Computed values

Zr3SnO8 [I-42m] / r2SCAN / ΔEf: -3.22 eV atom⁻¹
CaTe3 [Im-3m] / r2SCAN / ΔEf: -0.85 eV atom⁻¹
BaPd2Al2 [I4/mmm], wavelength: 633, thickness: 10 / PBEsol / b*: 27 / chroma in the L*a*b* color space: 27 / flat-surface solar absorptance: 29 % / daylight transmittance at a film thickness of 10 nm: 50 % / hyperbolic bandwidth: 0.00 eV / reflectance difference between polarizations at 633 nm: 11 points
LuAlF6 [I4/m] / r2SCAN / volume: 14.9 A^3/atom
Mg3BN3 (magnesium boron nitride) [P-6m2] / r2SCAN+rVV10 / ρ: 2.43 g/cm3 / energy relative to competing phases: 26 meV atom⁻¹ / cohesive energy of the solid: 4.80 eV atom⁻¹; vs observed: Mg3BN3 (hexagonal, Mg3BN3(I), low-pressure phase, P63/mmc): density 2.4 g/cm³ (calculated from lattice parameters)
ScZn2Ge [P4/mmm] / linear response in r2SCAN / electron-phonon coupling parameter λel-ph: 0.30
CaAlSiH [P4/nmm] / PBEsol / magnetic moment: 0.00 μB/atom
KCaBi [Pnma], temperature: 300 / Boltzmann equation in PET-MAD (on a structure that the potential relaxed and DFT didn't) / average phonon thermal conductivity at 300 K from Boltzmann transport with an ML potential: 1.20 W/mK / κL along the highest-κL direction (BTE, MLIP, 300 K): 1.60 W/mK / smallest eigenvalue of κ_lat (ML potential, phonon BTE, T = 300 K): 0.90 W/mK / max/min LTC anisotropy at 300 K (MLIP-BTE): 1.85 / κL,avg (300 K, isotopically pure, BTE, MLIP): 1.20 W/mK / average phonon linewidth-to-frequency ratio at 300 K from the Boltzmann transport equation with a machine-learned interatomic potential: 2.2 %
YSbO4 [P2/c], temperature: 300 / Boltzmann equation in PET-MAD, on a structure that the potential relaxed and DFT didn't / relative coherence contribution to the lattice thermal conductivity at 300 K (BTE, machine-learned potential): 4 % / MLIP-BTE ratio of four-phonon to total scattering for heat-conducting modes at T = 300 K: 7 % / mean free path above which phonons carry half of the heat at 300 K (Boltzmann transport, machine-learned potential): 18.3 nm
Ag2PbHgCl6 [R3] / r2SCAN+rVV10 / ρ: 5.40 g/cm3 / energy relative to competing phases: 47 meV atom⁻¹ / cohesive energy of the solid: 2.72 eV atom⁻¹
SrPd2P2 [I4/mmm] / PBEsol / square-wire resistivity ρ (w = 8 nm, T = 300 K): 21.6 μΩ cm
VIrGe [Pnma], treated as non-magnetic / r2SCAN / volume: 14.4 A^3/atom
RbLi3Cl4 [C2/m] / r2SCAN+rVV10 / ΔEf: -2.10 eV atom⁻¹
SrPt3Sb [P4mm] / PBE / magnetic moment: 0.00 μB/atom
PrTeBr [P4/nmm] / r2SCAN+rVV10 (remark: 4f moments left out) / magnetic moment: 0.00 μB/atom
ZnSb2O6 (zinc antimonate) [P-31m] / a calculation of effective masses (r2SCAN on HSE06's structure, without spin-orbit coupling) / hole effective mass in the lightest direction: 1.44 m0 / highest hole effective mass in any crystal direction: 11.62 m0 / energy separation to the next band at the valence band maximum: 0.57 eV / minimum energy separation to the next conduction band for states near the CBM: 4.09 eV / closest approach in energy of the top valence band to the next lower band around the VBM: 0.19 eV
Ra2ZnF6 [Fm-3m] / r2SCAN / ρ: 7.27 g/cm3 / energy relative to competing phases: 43 meV atom⁻¹ / cohesive energy of the solid: 4.64 eV atom⁻¹
BaHgGe2Se6 [P1] / PBE / calculated E_gap: 1.33 eV
Mg3AuGa5 [P-62m] / r2SCAN / hyperbolic bandwidth: 0.00 eV / chroma in the L*a*b* color space: 2 / L* value: 87 / CIELAB red–green component: 2 / b*: 0.00 / plasma energy (minimum over polarisation directions): 5.96 eV
RbK2As [Fm-3m] / r2SCAN+rVV10 / ρ: 3.02 g/cm3 / energy relative to competing phases: -1 meV atom⁻¹ / cohesive energy of the solid: 1.89 eV atom⁻¹
KBrCl4 [I4/mcm] / r2SCAN+rVV10 / calculated Kane parameter Ep for the transition across the lowest direct bandgap: 0.00 eV
K2NiSe2 [Immm] / r2SCAN+rVV10 / ΔEf: -0.97 eV atom⁻¹
2H-tungsten sulfoselenide / optB86b-vdW / volume: 19.2 A^3/atom
Li2HfWO6 [R3] / r2SCAN / calculated smallest direct band-gap energy Eg,dir: 3.70 eV